formula	symmetry	method	volume [Å³ per atom]
F₆PbRh	R3̄	r²SCAN	15.1
Mg4In3Cd	P4/mmm	r²SCAN	22.2